First-principles data

When Sc6Ga2O(110) [No. 225] is calculated with r²SCAN+rVV10, the surface energy is 1.45 J/m2.
We ran LDA on YAl3N4(31-3) [No. 8] and found that its surface energy is 1.47 J/m2.
When WMo2O6(100) [No. 136] is calculated with r²SCAN+U, the surface energy is 1.54 J/m2.
When dihafnium nitride(0001) [No. 164] is calculated with r²SCAN, the surface energy is 2.42 J/m2.
We ran r²SCAN on HfNb2C3(10-12) [No. 164] and found that its surface energy is 1.66 J/m2.
We ran r²SCAN on Cu2BeGeS4(101) [No. 82] and found that its surface energy is 0.59 J/m2.
When LiBaP(10-13) [No. 194] is calculated with r²SCAN, the surface energy is 0.68 J/m2.
When tetragonal dimolybdenum boride(312) [No. 140] is calculated with r²SCAN, the surface energy is 3.23 J/m2.
We ran GGA-PBEsol on Au2TiAl(111) [No. 225] and found that its surface energy is 1.28 J/m2.
When the (100) surface of CaLa2SnN [P4/mmm] is calculated with r²SCAN+rVV10, the surface energy is 0.90 J/m2.
When NiAuBi2(10-11) [No. 164] (no spin) is calculated with r²SCAN, the surface energy is 0.68 J/m2.
We ran r²SCAN on ErPd2Ge(110) [No. 62] and found that its surface energy is 1.30 J/m2.
When LaCu5Sn(0001) [No. 194] is calculated with r²SCAN, the surface energy is 1.25 J/m2.
We ran r²SCAN+rVV10 on Ta4Ga2N(001) [No. 55] and found that its surface energy is 2.71 J/m2.
We ran r²SCAN on the (10-1) surface of AlSb(BO3)2 [C2] (remark: perhaps lowered by a distortion) and found that its surface energy is 0.95 J/m2.
When HfW2(103) [No. 139] is calculated with r²SCAN, the surface energy is 2.73 J/m2.